Calculations on the reaction C4H11O3Si* + H2 → Si(nBu)(OH)3 + H* at a full inhibitor layer of butyltrihydroxysilane (bound by Si(nBu)(OH)3 → SiC4H11O3* + ½ H2; 5.4 per nm²) on bare tungsten(110) (1.48 nm² cell) with RPBE//r2SCAN+rVV10 (remark: r2SCAN+rVV10 missed its lab check on layers' densities and losses; a higher saddle may lie on the way) yield a transition-state energy (relative to the separated reactants) of 1.53 eV and a largest barrier from a minimum on the path itself of 1.25 eV.
With ωB97M-V//r2SCAN+rVV10, we obtain for the reaction [C2H4S2]H* + HfCl4 → [C2H4S2]HfCl3* + HCl at a full inhibitor layer of 1,2-ethanedithiol (bound by ethanedithiol + OH* → C2H5S2* + H2O; 3.3 per nm²), less one molecule per cell, on a-HfO₂ with a surface OH coverage of 6.7 per nm² (1.19 nm² cell) (remark: not checked against measurements; one patch of a glass that a learned potential made) a transition-state energy (relative to the separated reactants) of -0.21 eV, an activation barrier (from the adsorbed state) of 1.34 eV, a reaction energy (from the separated reactants to the adsorbed products) of -0.66 eV and a reaction energy (from the separated reactants to the separated products) of -0.21 eV.
Calculations on the reaction Mo(CO)6 → Mo(CO)5* + CO* at a full inhibitor layer of butyltrihydroxysilane (bound by Si(nBu)(OH)3 → SiC4H11O3* + ½ H2; 5.6 per nm²), less one molecule per cell, on bare TiN(100) slab (1.78 nm² cell) with optB88-vdW//r2SCAN+rVV10 (remark: not checked against measurements; a surface atom is drawn up, over an unknown barrier; from a constrained structure, not a true saddle; its electronic state is in doubt) yield a transition-state energy (relative to the separated reactants) of 5.61 eV, an activation barrier (from the adsorbed state) of 6.42 eV and a shift of the transition-state energy by the inhibitor (inhibited less uninhibited surface, each at its best site) of 6.43 eV.
Calculations on the reaction O-[C5H10F3Si]* + HfCl4 → O-HfCl3* + [C5H10F3Si]Cl at a full inhibitor layer of (dimethylamino)dimethyl(3,3,3-trifluoropropyl)silane (bound by SiMe2(C2H4CF3)(NMe2) + H* → SiC5H10F3* + C2H7N; 2.1 per nm²), less one molecule per cell, on a-SiO₂ with a surface OH coverage of 4.1 per nm² (1.45 nm² cell) with r2SCAN+rVV10 (remark: not checked against measurements; one patch of a glass that a learned potential made; the slab has a lower form) yield a transition-state energy (relative to the separated reactants) of 0.39 eV, an activation barrier (from the adsorbed state) of 1.30 eV, a reaction energy (from the separated reactants to the adsorbed products) of -0.82 eV and a reaction energy (from the separated reactants to the separated products) of -0.09 eV.
Calculations on the reaction [C3H3N2]* + Ru(tmm)(CO)3 → [C3H3N2]Ru(tmm)(CO)2* + CO (Ru(tmm)(CO)3 = tricarbonyl(trimethylenemethane)ruthenium) at a full inhibitor layer of imidazole (bound by imidazole → C3H3N2* + ½ H2; 6.1 per nm²), less one molecule per cell, on bare copper(111) (1.48 nm² cell) with optB88-vdW//r2SCAN+rVV10 (remark: not checked against measurements; a higher saddle may lie on the way; a spectator ligand has slipped on or left its metal; an unconfirmed saddle) yield a transition-state energy (relative to the separated reactants) of 1.51 eV and an activation barrier (from the adsorbed state) of 2.23 eV.
Calculations on the reaction Hf(NMe2)4 → C8H23HfN4* + H* (by C-H scission; Hf(NMe2)4 = tetrakis(dimethylamido)hafnium) at a full inhibitor layer of (dimethylamino)dimethyl(octyl)silane (bound by SiMe2(nOct)(NMe2) → SiC12H28N* + ½ H2; 1.9 per nm²), less one molecule per cell, on bare ruthenium(0001) (1.57 nm² cell) with rev-vdW-DF2//r2SCAN+rVV10 (remark: not checked against measurements; an unconfirmed saddle; the inhibitors move aside, over an unknown barrier; the reference layer relaxed to a lower form) yield a transition-state energy (relative to the separated reactants) of -0.31 eV, an activation barrier (from the adsorbed state) of 0.73 eV and a shift of the transition-state energy by the inhibitor (inhibited less uninhibited surface, each at its best site) of 2.53 eV.